Compound & System & lab value & Functional & Calculated energy band gap [eV] \\
\hline
stannite Cu2HgSnSe4 & under uniaxial strain of +1.5% in the [110] direction & unstrained Cu2HgSnSe4 (tetragonal, I-42m): band gap = 0.17 eV & N12 & 0.0 \\